Simulation summary

At the r²SCAN level, the Vac_Zn^{0} defect (site 3 of 4) in rhombohedral MgZn4S4Se (R3m) (30 atoms per supercell) shows a mean radial displacement of the defect's first coordination shell (positive outward) of 0.023 Å and a maximum host-atom displacement of 0.083 Å. At the PET-OMat-S+D3(BJ) (machine-learned potential) level, the Vac_Te^{0} defect in rhombohedral Li2GeTeO6 (R3) (relative to the pure elements, supercell of 40 atoms) shows a defect formation energy of 12.2 eV. At the GGA-PBEsol level, the alpha-quartz GeO2 (0001) surface (P3121) (thickness t = 5.6 Å) shows an electron affinity χ of 5.8 eV. According to LDA, the (0001) surface of ilmenite-type MgSnO3 (R-3) (9.4 Å film) has an electron affinity χ of 3.1 eV. According to GGA-PBEsol, monoclinic SnPbSi4C3Ge3 (Cm) has a heat of formation of 0.5 eV/atom. According to PBE+D3(BJ), Bi3SbTe6 (Cm) has a lattice parameter a of 7.541 Å, a cell parameter along the b axis of 4.360 Å and a unit-cell edge length c of 20.30 Å. At the rev-vdW-DF2 level, the orthorhombic SnPbGe2 (100) surface (Pmn21) (thickness t = 6.6 Å) (remark: doubtful: it includes the strain energy of another functional's geometry) shows a surface energy γ of 0.6 J m⁻². According to r²SCAN+rVV10, the Vac_Se^{0} defect in rhombohedral PbMgSeTe (R3m) (relative to the pure elements, supercell of 28 atoms) (remark: doubtful: it includes the strain energy of another functional's geometry) has a defect formation energy of 3.1 eV. At the HSE03 level, tetragonal SrCaPBr (P4/mmm) shows a theoretical maximum gap around the Fermi energy of 0.273 eV and a theoretical electronic gap between occupied and empty levels of 0.273 eV. According to PET-OMAD-S (machine-learned potential), rhombohedral PbSnO2 (R3m) has a volume of 18 Å3/atom. At the GGA-PBEsol level, MgZnGe2O6 (R3) shows a lattice parameter a of 4.971 Å and a unit-cell edge length c of 13.83 Å. At the revPBE level, trigonal NbAlMo (P3m1) shows a density of electronic states g(E) within roughly 0.2 eV on either side of the Fermi level of 0.543 states/eV per atom and a ⟨vF⟩ of 4.067 10⁵ m/s.